Calculated properties

Crystal, Space group, Case, Functional, Remark, Result
K2NaIrH6, "Fm-3m, #225", -, PBEsol, without LO-TO splitting, top zone-centre optical mode 2035 cm^-1
GeSi3, "Pmmn, #59", -1.5% biaxial strain in the (001) plane, PBEsol, -, calculated smallest valence-to-conduction band gap at the same k-point 0.633 eV
Ba2Cu2In, "Immm, #71", -, HSE06, doubtful: this method may have relaxed the cell to another structure than the given one, "near-Fermi-level density of states (DOS, window half-width ≈ 0.2 eV) 0.588 states/eV per atom"
K2AgOI, P4/mmm, -, r2SCAN, doubtful, directionally averaged hole effective mass (harmonic mean) 1.593 mₑ
Ca2CdZnTe4, "I-4, #82", -, PBEsol, -, calculated smallest valence-to-conduction band gap at the same k-point 1.964 eV
LaBiSc2O6, "Imm2, #44", -, PBEsol, -, ΔEf -3.0 eV per atom
Ni3PdIn8, Pm-3m, -, r2SCAN, -, ΔEf -0.3 eV per atom
MoCu2Ag, P4/mmm, -, r2SCAN, -, "near-Fermi-level density of states (DOS, window half-width ≈ 0.2 eV) 0.486 states/eV per atom; average Fermi velocity 5.368 10⁵ m/s; free-carrier plasma energy averaged over all directions 6.025 eV; unscreened plasma energy in the basal plane 6.815 eV; Drude plasma energy ħω_p along the c axis 4.004 eV; direction-averaged ρλ 9.567 10⁻¹⁶ Ω m²"